DFT results

compound; symmetry; system; method; remark; result
ordered AlSb₀.₇₅As₀.₂₅; P-43m; platinum in an interstitial position (Ptᵢ), chemically ordered alloy; HSE06; "a lower state may be missing; a charge may not be stable; this method missed its lab check"; "most positive stable charge state 1 e; lowest stable defect charge state 0.00 e"
ordered GeSe₀.₇₅S₀.₂₅; P-1; substitutional titanium on the germanium site (Ti_Ge), ordered alloy, host site 2i (neighbors: 1 × S, 2 × Se, ⟨d⟩ = 2.53 Å); HSE06; "a further charge may be stable; this method missed its lab check"; most positive stable charge state 1 e
B1 lead(II) selenide; -; substitutional bismuth on the lead site (Bi_Pb); DD-RSH-CAM; "a further charge may be stable; this method missed its lab check"; "most positive stable charge state 1 e; lowest stable defect charge state 0.00 e"
stibnite Sb2S3; Pnma; C on Sb's site, on the 4c site with 5 S neighbours at a mean 2.70 Å; HSE06; not checked against measurements; "most positive stable charge state 1 e; lowest stable defect charge state -1 e"
MgZnSe2; P-4m2; Cr on Mg's site, an ordered alloy; r2SCAN+rVV10 with HSE06 band edges; "a charge may not be stable; this method missed its lab check"; most positive stable charge state 2 e
zinc-blende CdTe; F-43m; Sn on Cd's site; HSE06; a further charge may be stable; "most positive stable charge state 2 e; lowest stable defect charge state 0.00 e"
ordered In₀.₂₅Al₀.₇₅As; P-43m; substitutional nickel on the indium site (Ni_In), chemically ordered alloy; r2SCAN with HSE06 band edges; this method missed its lab check; "most positive stable charge state 0.00 e; lowest stable defect charge state -2 e"
rhombohedral yttrium oxyfluoride; R-3m; substitutional rhodium on the yttrium site (Rh_Y); HSE06; "a charge may not be stable; the carriers may be the host's own"; most positive stable charge state 3 e
tetragonal BTO; P4mm; substitutional rhodium on the barium site (Rh_Ba); DD-RSH-CAM; "the perfect host is probably unstable at 0 K; a further charge may be stable"; "most positive stable charge state 3 e; lowest stable defect charge state -1 e"
adatom of N on free-standing monolayer ZrNCl (β); -; -; dielectric-dependent range-separated hybrid r2SCAN; a further charge may be stable; "maximum stable charge state 1 e; lowest thermodynamically stable charge state 0.00 e"
Al₇BN₈; Cm; substitutional iron on the boron site (Fe_B), chemically ordered alloy; HSE06; this method missed its lab check; most positive stable charge state 1 e
rhombohedral LAO; R-3c; substitutional calcium on the aluminum site (Ca_Al); DD-RSH-CAM; "the carriers may be the host's own; a charge may not be stable; a further charge may be stable; this method missed its lab check"; most positive stable charge state 1 e
ordered Mg₀.₅Zn₀.₅O; Pmc2₁; substitutional antimony on the magnesium site (Sb_Mg), chemically ordered alloy; r2SCAN with HSE06 band edges; a further charge may be stable; "most positive stable charge state 3 e; lowest stable defect charge state 1 e"
CdI2-type hafnium disulphide; -; substitutional bismuth on the sulfur site (Bi_S); r2SCAN+rVV10 with HSE06 band edges; "a further charge may be stable; a charge may not be stable; this method missed its lab check"; most positive stable charge state 5 e
luzonite Ga3AlAs4; P-43m; Sr on Ga's site, an ordered alloy; HSE06; "a lower state may be missing; a further charge may be stable; not checked against measurements"; "most positive stable charge state 0.00 e; lowest stable defect charge state -1 e"
α-gallium(III) oxide; -; substitutional iridium on the gallium site (Ir_Ga); DD-RSH-CAM; "a charge may not be stable; the carriers may be the host's own"; most positive stable charge state 4 e
beta-silicon nitride; -; substitutional carbon on the silicon site (C_Si); HSE06; a further charge may be stable; "most positive stable charge state 1 e; lowest stable defect charge state -2 e"
cubic Sc2O3; Ia-3; interstitial N; DD-RSH-CAM; "a lower state may be missing; a further charge may be stable; this method missed its lab check"; most positive stable charge state 3 e
ordered Ga₀.₇₅Al₀.₂₅P; P-43m; substitutional barium on the aluminum site (Ba_Al), chemically ordered alloy; DD-RSH-CAM; "a charge may not be stable; a further charge may be stable; this method missed its lab check"; most positive stable charge state 1 e
GaAlSb2; P-4m2; K on Ga's site, an ordered alloy; r2SCAN+rVV10 with HSE06 band edges; "a further charge may be stable; a charge may not be stable"; most positive stable charge state 0.00 e
aluminum antimonide; F-43m; substitutional calcium on the aluminum site (Ca_Al); HSE06; not checked against measurements; "most positive stable charge state 0.00 e; lowest stable defect charge state -1 e"
ScAl7N8; Cm; Zn on Al's site, an ordered alloy, on the 2a site with 4 N neighbours at a mean 1.91 Å; DD-RSH-CAM; "a further charge may be stable; this method missed its lab check"; most positive stable charge state 0.00 e
zinc-blende ZnS; F-43m; Pt on Zn's site; HSE06; -; "most positive stable charge state 1 e; lowest stable defect charge state -2 e"
ordered In₀.₅Al₀.₅P; P-4m2; manganese in an interstitial position (Mnᵢ); r2SCAN with HSE06 band edges; a lower state may be missing; "most positive stable charge state 2 e; lowest stable defect charge state 0.00 e"
α-NbO2; I41/a; interstitial Li; DD-RSH-CAM; "a lower state may be missing; this method missed its lab check"; "most positive stable charge state 1 e; lowest stable defect charge state 0.00 e"
orthorhombic SBT; Cmc2₁; substitutional erbium on the tantalum site (Er_Ta); r2SCAN with HSE06 band edges; a further charge may be stable; "most positive stable charge state 0.00 e; lowest stable defect charge state -2 e"
ordered Ga₀.₂₅Al₀.₇₅P; P-43m; carbon in an interstitial position (Cᵢ), chemically ordered alloy; HSE06; "a lower state may be missing; a charge may not be stable; this method missed its lab check"; "most positive stable charge state 2 e; lowest stable defect charge state -2 e"
GaAl7N8; Cm; Ce on Ga's site, an ordered alloy; DD-RSH-CAM; not checked against measurements; "most positive stable charge state 1 e; lowest stable defect charge state 0.00 e"
Al2SbAs; P-4m2; interstitial C, an ordered alloy; r2SCAN+rVV10 with HSE06 band edges; a lower state may be missing; "most positive stable charge state 1 e; lowest stable defect charge state -1 e"
MgZn7Se8; F-43m; N on Se's site, an ordered alloy, on the 16e site with 3 Zn + 1 Mg neighbours at a mean 2.47 Å; DD-RSH-CAM; "a charge may not be stable; a lower state may be missing; a further charge may be stable; this method missed its lab check"; most positive stable charge state 2 e
ordered Mg₀.₂₅Zn₀.₇₅Se; P-43m; substitutional arsenic on the magnesium site (As_Mg), chemically ordered alloy; r2SCAN with HSE06 band edges; -; "most positive stable charge state 2 e; lowest stable defect charge state -1 e"
YAG (yttrium aluminum garnet); -; lithium in an interstitial position (Liᵢ); HSE06; "a lower state may be missing; a further charge may be stable; this method missed its lab check"; "most positive stable charge state 1 e; lowest stable defect charge state 0.00 e"